DFT results

When Fe3Pd4 (C2/m) is calculated with DFT (r2SCAN), the elongation of the Wulff shape is 1.024, the Wulff shape flatness is 1, the area fraction of the dominant facet family in the Wulff shape is 29 %, the weighted surface energy γ̄ (Wulff shape) is 1.75 J/m2, the E_f of a 5 nm nanoparticle is 0.088 eV per atom and the sphericity of the Wulff shape is 0.94.
When orthorhombic Co4Mg9Y11 (Cmmm) is calculated with DFT (r2SCAN), the density ρ is 3.99 g/cm3, the energy relative to competing phases is 19 meV per atom, the crystal binding energy relative to isolated atoms is 3.42 eV per atom and the Fermi-level density of states is 0.74 per eV per atom.
We ran the study of adsorption in HSE06 (starting from r2SCAN's structures) on a (10-10)-oriented surface of trigonal Fe4K2O7 (P-31m) and found that its DFT-HSE06 adsorption energy of atomic hydrogen is 0.37 eV.
We ran DFT (r2SCAN) on a (11-23)-oriented surface of rhombohedral Al3ZnZr2 (R-3m) and found that its vacuum work function is 4.01 eV.
When tetragonal SnZnK2Se4 (I-42m) is calculated with DFT (r2SCAN), the density ρ is 4.36 g/cm3, the energy relative to competing phases is -1 meV per atom and the crystal binding energy relative to isolated atoms is 3.07 eV per atom.
When CsYZnS3 (Cmcm) is calculated with hybrid DFT (HSE06), the theoretical minimum direct band gap is 3.72 eV.
When a (010)-oriented surface of orthorhombic CuZrSi (Pnma) is calculated with RPA, on RPBE's structures, the RPA adsorption energy of CO is -1.39 eV.
When a (11-21)-oriented surface of hexagonal NiWP (P-62m) is calculated with DFT (r2SCAN) (remark: on the NiP side of (11−21), S next to W, H to Ni and W), the r2SCAN dissociative adsorption energy of H2S (adjacent fragments) is -2.99 eV.
When rhombohedral In2Mg3Sc3 (R3m) is calculated with r2SCAN+rVV10, the E_form is -0.30 eV per atom.
We ran DFT (r2SCAN) on a (100)-oriented surface of monoclinic Cu3O5B (P21/c) and found that its surface formation energy is 0.66 J/m2.
When trigonal ZrCr2O8 (P-3m1) is calculated with DFT (r2SCAN), the total magnetic moment per atom is 0.00 μ_B/atom.
When the (107) surface of alpha-ThSi2-type LaGe2 (I41/amd) is calculated with DFT (r2SCAN), the vacuum work function is 3.75 eV.
When orthorhombic potassium cuprate(III) (Cmcm) is calculated with TASK, the theoretical E_g,dir^TASK − E_g,fund^TASK is 0.41 eV.
When cubic MoSc3N4 (I-43m) is calculated with DFT (r2SCAN), the total magnetic moment per atom is 0.00 μ_B/atom.
When thortveitite-type magnesium diarsenate is calculated with an optimally tuned hybrid (PBE-based), the optimally tuned short-range exact-exchange fraction is 32.0 % and the quadratic spread of the Wannier function used to tune the functional is 0.84 Å².
When tetragonal Hf3Ba4S10 (I4/mmm) is calculated with the Wannier-Mott model (on r2SCAN's masses and permittivity) (remark: by the Wannier-Mott model), the theoretical exciton binding energy included in the optical gap is 0.05 eV.